Calculated properties

bare β-Ga2O3(010), reaction Ga* + 3 HCl(g) + 2 THF(g) → Ga vacancy holding 3 H + GaCl3(THF)2(g) at a top Ga atom (originally bonded to 3 O), 1.37 nm² cell by ωB97M-V//r2SCAN+rVV10 (remark: not checked against measurements; the surface is metastable, as it has a lower form) => ΔE_rxn per atom removed (overall reaction) -5.72 eV
HfO2 [Pca21], Re on Hf's site by DFT-r2SCAN (remark: the spin is unsure) => unpaired electron count at charge -5 0.0
an As dangling bond (backed by one Al, one Ga and one In) near the interface of Al2O3 on As-terminated In0.5Ga0.5As(001), 1.0 Å into the In0.5Ga0.5As from interface 2, the lower As-terminated (001) face of In0.5Ga0.5As against Al2O3, total charge 0, reaction: As-H + NH3 → As-NH2 + H2 by r2SCAN + harmonic transition-state theory (remark: one path at one site in one model; only H's modes are counted, with one too many at the saddle; no tunnelling; not checked against measurements) => factor by which the forward reaction is faster with hydrogen than with deuterium at 125 °C 1.7, factor by which the forward reaction is faster with hydrogen than with deuterium at 400 °C 1.3, k_r,H/k_r,D at 125 °C 0.8, k_r,H/k_r,D at 400 °C 1.0
gaseous CuCp2, name: bis(cyclopentadienyl)copper by binary-encounter-Bethe (BEB) theory on G0W0 levels//ωB97X-D3(BJ) (remark: not checked against measurements) => total ionisation cross section σ_ion for 8 eV electrons 0.161 Å², total ionisation cross section σ_ion for 10 eV electrons 1.14 Å², total ionisation cross section σ_ion for 12 eV electrons 2.51 Å², total ionisation cross section σ_ion for 15 eV electrons 5.46 Å², total ionisation cross section σ_ion for 20 eV electrons 11.0 Å², total ionisation cross section σ_ion for 30 eV electrons 19.2 Å²
interstitial F in the subsurface region of the Ni-terminated δ-Ni2Si (100) surface, axes b < a < c, 1.9 F atoms/nm², most stable site up to 2.15 Å deep by r2SCAN+rVV10 on rescaled rev-vdW-DF2 geometries (remark: the same calculation in rev-vdW-DF2 missed its lab check on pure metals) => energy relative to the adsorbed state F* 3.51 eV
amorphous In-Ga-Zn oxide (In:Ga:Zn = 1:4:1), Zn atom (bonded to 5 O; to 4 O without the defect; 2.69 Å from the defect) at interstitial H (charge -1; as a hydroxyl; nearest metals Zn at 2.4 Å, Ga at 2.5 Å, In at 2.6 Å, Zn at 2.7 Å and Zn at 2.7 Å) by DFT-r2SCAN (remark: such values missed their lab check; a learned potential made the glass; it may ionize in a larger cell; metals trap two of the electrons, and in HSE06 such forms are almost never as stable as charge +1) => nuclear quadrupole coupling constant C_Q of ⁶⁷Zn -8.5 MHz, η (EFG) 0.75
amorphous In-Zn-O with In:Zn = 2:1, In atom (bonded to 6 O at 2.13 to 2.25 Å), defect-free, quenched sample 8 by HSE06 on r2SCAN geometries (remark: such values missed their lab check, which had only other elements; a learned potential made the glass; the sign means little, as η is near 1) => ¹¹⁵In nuclear quadrupole coupling constant (C_Q) 164 MHz
pre-abstraction complex for WOCl4 + GeH3 → WOCl3 + GeH3Cl (gas phase), doublet by r2SCAN-D4//ωB97X-D3(BJ) (remark: not checked against measurements; strong spin-orbit coupling is left out) => 298 K enthalpy referenced to the isolated reactants -24.5 kJ/mol
Pt adatom on free-standing monolayer GaSe by DFT-HSE06 (remark: the same atoms are lower as another defect; such values missed their lab check) => charge-state transition level (-1/0) referenced to the VBM 2.52 eV, charge-state transition level (-1/0) under the CBM 0.33 eV, charge-state transition energy E(0/-1) on the absolute vacuum scale -3.79 eV, charge-state transition level (-2/-1) referenced to the VBM 2.92 eV, charge-state transition level (-2/-1) under the CBM -0.08 eV, charge-state transition energy E(-1/-2) on the absolute vacuum scale -3.39 eV
single Zr-for-Si substitution 4.4 Å under the mixed Co–Si termination of CoSi(100) by rev-vdW-DF2 => Δz of Zr from the topmost clean-surface atoms (positive outward) -4.30 angstrom, deviation of the zirconium atom from the regular lattice position 0.11 angstrom, distance between Zr and the closest Co atom 2.49 angstrom, distance between Zr and the closest Si atom 2.75 angstrom, Bader charge of the zirconium atom 1.34 e, maximum displacement of the host atoms 0.30 angstrom
substitutional Mo on the Al sublattice at the Σ9 (221)/[1-10] STGB in CsCl-type NiAl, one solute atom per 0.74 nm² by DFT-r2SCAN (remark: not checked against measurements) => min E_seg vs. substitutional solute in bulk NiAl (E_seg < 0: segregation favored) -0.92 eV
uncovered (111) face of rhodium, I atom (bonded to 3 Rh of the surface) of reacted HI (split into I (on Rh) and H (on Rh)), coverage 1.01 per nm² by r2SCAN ΔSCF on r2SCAN+rVV10 geometries (remark: not checked against measurements; other products may be lower) => ΔBE(I 3d5/2) vs. I bonded to H in HI(g) (adsorbate-free surface work function Φ added) -2.71 eV, I 3d5/2 BE shift, initial-state part (adsorbate-free surface WF added, reference: I bonded to H in gas-phase HI) 1.34 eV, I 3d5/2 BE shift due to final-state effects, referenced to I bound to H in HI vapor (WF of the adsorbate-free surface added to the BE) -4.05 eV
a 4-atom W cluster on bare monoclinic ZrO2(-111), lowest flat-lying form by r2SCAN+rVV10 => shortest intracluster W–W distance 2.33 angstrom, nearest-neighbour distance to surface O 2.01 angstrom, overall charge state of the cluster from Bader charge analysis 0.77 e, Hirshfeld net spin population N↑ − N↓ of the cluster 1.8 μB, cluster–support adhesion energy, E_adh (gas-phase cluster fixed in the adsorbed geometry as reference, positive for binding) 7.87 eV
gas-phase dissociative ionization e⁻ + GeCl(NMe2) → GeCl + NMe2⁺ (rearranged) + 2 e⁻ by B2GP-PLYP-D3(BJ)//ωB97X-D3(BJ) (remark: not checked against measurements) => thermodynamic threshold energy at 0 K 9.14 eV
amorphous InGaZnO4 with 6.9 OH per nm², band of the O-H stretch of weakly hydrogen-bonded OH bonded to Ga (one mode per cell) at the reacting site before the step O-H* + SiMe3(NMe2) → O-SiMe3* + HNMe2, 1.2 nm² cell by DFT-PBEsol (remark: one small patch, and a learned potential made the glass) => mean length of the bonds involved in the stretch 0.985 angstrom
bare Ge(100), with buckled dimers (p(2×2)), Cl atom (in Cl2P; bonded to P; one of 2 alike) of reacted PCl3 (split into Cl2P (on Ge) and Cl (on Ge)), coverage 0.78 per nm² by r2SCAN on r2SCAN+rVV10 geometries (remark: other products may be lower; less sure, as electrons probably drifted into a level that the hole pulls down) => Bader charge of Cl with the core hole (hole charge included) 0.04 e, Bader electrons gained by the adsorbate upon core-hole creation (overestimates the charge transfer) 0.34